First-principles data

Formula  Space group  Case  Method  Remark  Result
silicon  -  substitutional Ti (TiSi), in its lowest form at each charge  HSE06  -  triply degenerate eigenvalue of the elastic dipole tensor (q = 0, > 0 for dilatation of the crystal) 5.7 eV
gas-phase dissociative ionization e⁻ + TeH(NEtMe) → Te(NEtMe) + H⁺ + 2 e⁻  -  -  ωB97M-V//ωB97X-D3(BJ)  not checked against measurements  reaction threshold energy from thermochemistry at 0 K 15.97 eV
gas-phase dissociative ionization e⁻ + ZnMe2 → ZnMe⁺ + CH3 + 2 e⁻  -  -  r2SCAN-D4//ωB97X-D3(BJ)  not checked against measurements  reaction threshold energy from thermochemistry at 0 K 10.38 eV
gas-phase dissociation InMe(CF3)⁺ → In(CF3)⁺ + CH3  -  -  ωB97M-V//ωB97X-D3(BJ)  not checked against measurements  dissociation energy D_0 2.30 eV
N occupying the oxygen site in amorphous 1:4:1 In-Ga-Zn oxide  -  at an O site originally bonded to Ga at 1.81 Å, Ga at 1.93 Å, Ga at 1.94 Å  HSE06  a learned potential made the glass; not checked against measurements, and a related check on crystals missed; the RPA puts such levels lower in energy; one site in one model; includes a lasting rearrangement of the glass  (-/+) CTL below the CBM 1.39 eV
Y-doped polar orthorhombic Hf0.5Zr0.5O2 (Pca2₁) with Y on 6.25% of cation sites and charge-compensating vacancies on 1.56% of O sites  -  (111) film at -1% biaxial strain, one quasi-random Hf15Zr15Y2O63 cell, lowest unconstrained path found for polarization reversal in 32 formula units  HSE06 on r2SCAN+rVV10 geometries  not checked against measurements; its saddle is one of uniform reversal  energy barrier to polarisation reversal, ΔE_b 39.8 meV per formula unit
amorphous In-Ga-Zn oxide (In:Ga:Zn = 1:3:6)  -  Ga atom (bonded to 4 O at 1.79 to 1.93 Å), defect-free, quenched sample 1  r2SCAN  such values missed their lab check; a learned potential made the glass  ⁷¹Ga quadrupole coupling C_Q (eQV_zz/h) 21.5 MHz; asymmetry parameter η of the electric field gradient tensor 0.61
2H-MoSe2 (P63/mmc) with Nb on 3.12% of the Mo sites (5.0×10²⁰ cm⁻³)  -  bulk layered crystal, periodic array of neutral dopants, at the undoped r2SCAN+rVV10 lattice, no spin-orbit coupling  TASK on r2SCAN+rVV10 geometries  not checked against measurements; the sampled k-points may miss some valleys  E_V − E_F (undoped host with the same number of holes in jellium) 0.253 eV
Co(CO)3(NO)/CoSi2(111), clean surface, Si-Co-Si trilayer termination  -  coverage 0.91 per nm², intact  r2SCAN+rVV10  at best metastable, as a reacted form is lower in r2SCAN+rVV10  shortest Co-Si bond length between adsorbate and surface 2.35 Å; shortest N-Co bond length between adsorbate and surface 1.88 Å; shortest N-Si bond length between adsorbate and surface 1.87 Å; shortest O-Si bond length between adsorbate and surface 1.76 Å; largest Δd(N-O) on adsorption 0.286 Å; largest Δd(Co-N) on adsorption 0.284 Å
a-SiCN:H with 39 at.% H (modeled as Si36N22C28H54)  -  one H2O molecule, at one cell's bottleneck, centred 1.94 Å from the nearest atom of the undisturbed glass, closest contact H to H 1.90 Å  PBE0-D3(BJ) on r2SCAN+rVV10 geometries  not checked against measurements; the glass is a bond-switching model; for the intact gas, which may also react with the glass  permeation barrier (highest point on the lowest-barrier path through the glass, relative to the free gas) 0.01 eV; overall diffusion barrier along the optimal minimum-energy path (MEP) through the glass, referenced to the lowest-energy site 0.65 eV
cubic Li-Ru-Ga compound LiRuGa2  Fm-3m  -  HSE06  not checked against measurements  spin-summed Fermi surface area 35.1 Å⁻²; average Fermi velocity 9.29 ×10⁵ m/s; density of states at the Fermi level 0.337 states/(eV atom)
NH2/NH3-terminated AlN(0001), with NH2 on 3/4 and NH3 on 1/4 of the topmost Al atoms  -  full inhibitor layer of butylphosphonic acid (bound by BuPO3H2 → PC4H10O3* + H*), 1.00 nm² cell, 4.0 molecules per nm²  r2SCAN+rVV10  this method missed its lab check on layers' densities and losses; the polar slab has an unscreened field; this layer may not form  mean reaction energy, ΔE_rxn, per molecule -1.64 eV; re-adsorption reaction energy of the least strongly bound molecule -1.98 eV
the aqueous cleavage of the Si-N bond of Si(NH2)2F-NHSiH3 (a cluster model of silicon nitride) by HF2⁻  -  3 further explicit waters, etchant at 1 mol/L, associative path  ωB97M-V/SMD//B3LYP-D4  this method missed its lab check  electronic energy of the third intermediate (an adduct) with respect to the isolated reactants -85.5 kJ mol⁻¹; electronic energy of the fourth transition state (hydrogen transfer) relative to the isolated reactants -62.1 kJ mol⁻¹; electronic energy change from the separate reactants to the fourth intermediate (adduct) -71.9 kJ mol⁻¹; electronic energy of the 5th TS (Si-N bond breaks) minus the sum of the electronic energies of the isolated reactants -63.5 kJ mol⁻¹; ΔE_elec of the product complex vs. separated reactants -131.2 kJ mol⁻¹
monoclinic IGZO  P2/m  Ga vacancy defect (VGa), Ga and Zn ordered in rows, charge -2, spin 1/2, about Cs symmetry, nucleus: Zn with 4 O at 1.95 to 2.01 Å, 1.97 Å from the atom with the most spin, mean of 2 alike  HSE06  this charge is never the stable one; a lower, rearranged state exists; the state is in doubt  integrated spin magnetization in the atom's Voronoi volume 0.007 electrons; net s-electron spin within the atom's projector augmented-wave sphere -0.004 electrons; PAW-sphere p spin population of the atom -0.005 electrons; d-projected spin magnetization within the atom's PAW sphere 0.015 electrons
gas-phase dissociation Fe(C4H6)(CO)2 → Fe(CO)2 + 1,3-C4H6  -  ligand: butadiene  PBE0-D3(BJ)//ωB97X-D3(BJ)  not checked against measurements; a ground state's spin is unsure  ΔE_diss(0 K) 2.04 eV
the gas-phase dissociative ionization e⁻ + tBu-amd → CH3CNC(CH3)3 + NtBu⁺ (rearranged) + 2 e⁻  -  parent molecule: the neutral radical of the N,N'-di-tert-butylacetamidinato ligand  B2GP-PLYP-D3(BJ)//ωB97X-D3(BJ)  not checked against measurements  reaction threshold energy from thermochemistry at 0 K 8.97 eV
gas-phase reaction MoCl5 + NH3 → MoCl4(NH2) + HCl  -  -  transition-state theory on PBE0-D3(BJ)  not checked against measurements; the barrier from the reactants' complex may be much higher  log10 of the effective first-order rate constant in s⁻¹ for 100 Pa of coreactant at 200 °C 0.6; log10 of the effective first-order rate constant in s⁻¹ for 100 Pa of coreactant at 300 °C 0.9; log10 of the effective first-order rate constant in s⁻¹ for 100 Pa of coreactant at 400 °C 1.1
orthorhombic nickel monosilicide  Pnma  unsupported 3-nm-thick nanosheet with (010) faces, made, 18 atomic layers  r2SCAN  -  relaxed interlayer spacing d_1,2 (layers numbered from the top) 1.569 Å; relaxed interlayer spacing d_2,3 (layers numbered from the top) 1.673 Å; relaxed interlayer spacing d_3,4 (layers numbered from the top) 1.662 Å
3C-SiC (F-43m) with Bi on 1.56% of the C sites (7.6×10²⁰ cm⁻³)  -  periodic array of neutral dopants, at the undoped r2SCAN lattice  r2SCAN  the same calculation in HSE06 missed its lab check  SOC-induced change in the optical effective mass (undoped host, rigid-band approximation, same electron concentration) 0.0 %
baddeleyite (zirconia)  -  interstitial N (N_i), charge 0, spin 1/2, about C1 symmetry, nucleus: O with 4 Zr at 2.17 to 2.29 Å, 2.77 Å from the atom with the most spin  HSE06  this charge is never the stable one  ¹⁷O HFC principal value A_ii (lowest in magnitude) -9.28 MHz; oxygen-17 hyperfine interaction tensor eigenvalue with the middle absolute value -9.34 MHz; principal component of A(¹⁷O) with the largest absolute value -23.5 MHz; core contribution to the ¹⁷O Fermi contact term 3.64 MHz
L11 PtCu  R-3m  r2SCAN structure  PBEsol  -  average Fermi velocity 8.11 ×10⁵ m/s
amorphous In2O3  -  O atom (bonded to 4 In; 3.78 Å from the defect) at interstitial H (charge +1; as a hydroxyl; nearest metals In at 2.6 Å, In at 2.6 Å, In at 2.6 Å, In at 3.1 Å and In at 3.5 Å)  HSE06 on r2SCAN geometries  such values missed their lab check; a learned potential made the glass; the sign means little, as η is near 1  C_Q (e²qQ/h) of ¹⁷O 2.44 MHz
polar orthorhombic (Pca21) ZrO2 with Si on 6.25% of the cation sites and uncompensated vacancies on 3.12% of the O sites  -  stress-free, one quasi-random Zr30Si2O62 cell, single domain, axis 1 the long one and 3 along the polarization as counted from fluorite  r2SCAN  not checked against measurements  elastic stiffness coefficient c44 (Voigt notation) 76 GPa; elastic stiffness coefficient c55 (Voigt notation) 49 GPa; elastic stiffness coefficient c66 (Voigt notation) 88 GPa
gas-phase dissociative electron attachment e⁻ + AlH2(vinyl) → AlH(vinyl) + H⁻  -  -  PBE0-D3(BJ)//ωB97X-D3(BJ)  not checked against measurements  reaction threshold energy from thermochemistry at 0 K 2.83 eV